| Formula | Space group | Method | Bulk elastic modulus [GPa] |
|---|---|---|---|
| iron orthotantalate | I41md | r2SCAN+U | 222 |